Computed values

When initially bare Au(100), after adsorbing 3.0 S per nm² (1.34 nm² cell) is calculated with r2SCAN+rVV10, the mean Bader charge before modification of surface Au bonded to 1 S of the added atoms is -0.05 e, the mean Bader charge of surface Au bonded to 1 added S, after modification is 0.07 e, the pre-modification average Au–Au back-bond distance (bonds that remain unbroken) at surface Au sites that bind 1 added S is 2.891 Å and the mean bond distance from surface Au carrying 1 added S to its back-bonded Au neighbours, intact bonds, after modification is 2.914 Å.

We ran rev-vdW-DF2//r2SCAN+rVV10 on the etch step (*C)3CH + H(g) → (*C)2CH2 + *C• (H• breaking the C-C back bond) on 1 ML H on diamond(111), i.e. one H atom per top-layer C atom (0.88 nm² cell) (remark: r2SCAN+rVV10 missed its lab check on barriers; a lower path may exist; semilocal DFT tends to lower or remove radicals' barriers) and found that its Ea (from the adsorbed state) is 2.07 eV, its E(TS) − E(separated reactants) is 1.93 eV, its Ea,rev is 0.41 eV and its effective barrier (largest energy rise from an earlier to a later state along the pathway) is 2.07 eV.

We ran PBEsol + defect scattering theory on C at a vacancy of Pd near Pd on Al's site in trigonal Pd₂Al₃ (P-3m1) (replacing one 2d Al atom) (remark: not checked against measurements; less reliable, as a host atom has left its site) and found that its isotropic average of the dilute-limit defect resistivity per at.% is 40.5 μΩ cm per at.%.

When the gas-phase dissociative ionization e⁻ + AlMe3(thf) → AlMe3 + THF⁺ + 2 e⁻ (thf: tetrahydrofuran) is calculated with CCSD(T)//ωB97X-D3(BJ) (remark: not checked against measurements), the thermochemical threshold at 0 K is 10.42 eV.

When Si_1 on Zn(0001) is calculated with RPBE (remark: the same calculation in r2SCAN+rVV10 missed its lab check on barriers), the minimum activation energy for surface diffusion by hopping is 0.119 eV.

When a Ga atom (bonded to 4 O at 1.83 to 1.88 Å) in amorphous In-Ga-Zn-O (In:Ga:Zn = 2:1:2) (defect-free, quenched sample 7) is calculated with r2SCAN with semicore states (remark: such values missed their lab check; a learned potential made the glass), the ⁷¹Ga quadrupole coupling constant (C_Q) is 17.8 MHz.

We ran r2SCAN-D4/SMD//B3LYP-D4 on the two-HF aqueous cleavage of the Si-N bond in the SiO_xN_y model cluster Si(OSiH₃)₂(NH₂)-NHSiH₃ (3 further explicit waters, etchant at 1 mol/L, its parts already together, associative path) (remark: this method missed its lab check; probably overstates the barrier, as another protonated group would leave first; rough, as its top isn't a saddle; ωB97M-V's Si-N barriers are far below those from measured etch rates) and found that its Gibbs energy of activation at 25 °C taken as the largest increase from the reactants or any preceding minimum is 26.0 kJ/mol and its common logarithm of the transition-state theory (TST) rate per bond per second with 1 molar pre-associated etchant at 25 °C is 8.2.

When the reaction Ta-O + HCl → Ta-Cl + H-O of one molecule with one Ta-O bond in glassy Ta₂O₅ (at one 1.93 Å bond picked as typical, with the attacked Ta bonded to 5 O, and the leaving O to 2 Ta at an angle of 135° to the bond) is calculated with r2SCAN+rVV10 (remark: a learned potential made the glass), the calculated HOMO–LUMO gap at Γ of the initial molecule-free cell is 3.66 eV.

When the gallium–cobalt complex (Ga_Si–Coᵢ) in Si (charge 0, spin 1, about C3v symmetry, nucleus: Ga with 4 Si at 2.35 to 2.45 Å and 1 Co at 2.43 Å, part of the defect, 2.43 Å from the atom with the most spin) is calculated with HSE (remark: the isotropic part lacks core polarization), the A_iso(⁶⁹Ga) is 2.33 MHz and the dipolar hyperfine coupling T(⁶⁹Ga) (A∥ = A_iso + 2T) is -4.58 MHz.

When the added Ni atom (originally bonded to 4 Cl) carrying 2 Br (the surface has 2 Cl fewer) on NiCl2(10-14) with one added NiCl2 unit (1.44 nm² cell) is calculated with r2SCAN+rVV10, the Bader net atomic charge (NAC) of Ni is 0.99 e, the total net charge on the ligands (Bader) is -0.92 e, the Δz of the Ni atom (positive outward) is 0.36 Å, the shortest nickel–surface bond length is 2.18 Å and the number of remaining Ni–surface bonds is 2.

When an N atom (in C8H26HfN4; bonded to H, 2 C and Hf) of reacted Hf(NMe2)4 (turned into C8H26HfN4 (with H2 from the slab, on O)) on hydroxylated monoclinic ZrO₂ (001) facet with 7.5 μ-OH groups per nm² (coverage 0.93 per nm²) is calculated with HSE06 ΔSCF on r2SCAN+rVV10 geometries (remark: not checked against measurements; other products may be lower), the N 1s core-level shift with respect to N bound to 2 C and Hf in gas-phase Hf(NMe2)4 is 2.39 eV.

We ran G0W0@ωB97X-D3(BJ)//ωB97X-D3(BJ) on gaseous Nb(NEt2) (name: (diethylamido)niobium) (remark: not checked against measurements) and found that its binding energy of occupied level 7 counted down from the HOMO, degenerate levels counted once is 13.1 eV, its binding energy of occupied level 8 counted down from the HOMO, degenerate levels counted once is 13.5 eV, its binding energy of occupied level 9 counted down from the HOMO, degenerate levels counted once is 14.3 eV, its binding energy of occupied level 10 counted down from the HOMO, degenerate levels counted once is 15.6 eV, its binding energy of occupied level 11 counted down from the HOMO, degenerate levels counted once is 15.9 eV and its binding energy of occupied level 12 counted down from the HOMO, degenerate levels counted once is 18.8 eV.

When substitutional cadmium on the tin site in rutile SnO₂ (P4₂/mnm) (in its lowest form at each charge) is calculated with r²SCAN (remark: not checked against measurements), the transition level ε(0/-1) measured from the VBM is 0.39 eV, the pressure derivative of the (0/-1) level position above the valence-band maximum is 19 meV/GPa and the shift per unit pressure of the (0/-1) trap depth measured from the conduction band edge, EC − ET is 35 meV/GPa.

When the cobalt interstitial in corundum (Al₂O₃) (charge +1, 2 unpaired electrons, no free-carrier scattering, 1e20 defects/cm³, averaged over directions) is calculated with r2SCAN + T-matrix and Boltzmann transport (remark: this method missed its lab check on dopants that give free carriers; the defect's scattering is probably a little low; leaves out scattering by the defect's spin or reorientation), the κL reduction at 300 K is 24 % and the added lattice thermal resistivity Δ(1/κL) at 300 K is 8.0 m K/kW.

We ran r2SCAN+rVV10 on one Ar atom in glassy Y₂Si₂O₇ (at one cell's bottleneck, in a ring of 2 Y, 3 Si and 5 O atoms, centred 1.6 Å from the nearest atom of the undisturbed glass, closest contact Ar to O 2.55 Å) (remark: a learned potential made the glass; bonds of the glass change; a lower path may be missing) and found that its hop length is 3.9 Å, its largest net atomic displacement in the glass network on barrier crossing is 1.8 Å, its single-hop migration barrier from the shallower site (coarser settings) is 0.94 eV and its energy barrier for that single jump from its lower-energy side at coarser settings is 1.58 eV.

When gaseous NbCl5(PMe3)⁺ (doublet, cation of: pentachloro(trimethylphosphine)niobium) is calculated with ωB97X-D3(BJ), the zero-point energy is 3.315 eV.